Simulation summary

At the r²SCAN+rVV10 level, Ag₂BiBr₃Cl₃Na [P1] (remark: doubtful: it includes the strain energy of another functional's geometry) shows an enthalpy of mixing ΔH_mix from the R3 end members NaAg₂BiBr₆ and NaAg₂BiCl₆ of 3.887 meV atom⁻¹.